Crystal & System & Functional & Remark & Result \\
\hline
Ru(0001)-(2×2) with 0.25 ML of O in hcp sites & surface Ru atom (bonded to H and 9 Ru, and to C of the adsorbate; 1.2 Å below the adsorbate-free surface's top heavy atom) beside reacted AlMe3 (split into C2H6Al (on O and Ru) and CH3 (on Ru)), coverage 0.99 × 10¹⁴ cm⁻² & RPBE ΔSCF on r2SCAN+rVV10 geometries & its lab check passed, but had no case like this; other products may be lower & Ru 3d5/2 core-electron binding energy (CEBE) from E$_F$ on a scale anchored to one measured line 279.67 eV; XPS chemical shift of Ru 3d5/2 from the substrate component -0.33 eV \\
clean RuAl(110) surface & surface Ru atom (bonded to H, 6 Al and 4 Ru, and to 2 C of the adsorbate; 0.2 Å above the adsorbate-free surface's top heavy atom; one of 2 alike) beside reacted GaEt3 (split into C2H5Ga (on Al and Ru) and 2 × C2H5 (on Ru)), coverage 1.00 × 10¹⁴ cm⁻² & PBEsol ΔSCF on r2SCAN+rVV10 geometries & its lab check passed, but had no case like this; its calibration, in a metal, may not carry over; other products may be lower & Ru 3d5/2 core-electron binding energy (CEBE) from E$_F$ on a scale anchored to one measured line 279.14 eV \\